Within r²SCAN+rVV10, a surface Si atom (bonded to 4 O, and to O of the adsorbate; 1.5 Å below the adsorbate-free surface's top heavy atom) beside intact adsorbed CF3COOH on dehydrated a-SiO₂ surface carrying free OH groups (1.4 per nm²) alongside strained, exposed Si atoms (areal coverage of 0.69 per square nanometer) (remark: one small patch, and a learned potential made the glass; the surface is metastable, as it has a lower form; at best metastable, as a reacted form is lower) is found to have a shortest bond length Si-O of 1.67 Å, a longest bond length Si-O of 1.74 Å and a bond length Si-O (to the adsorbate) of 1.88 Å.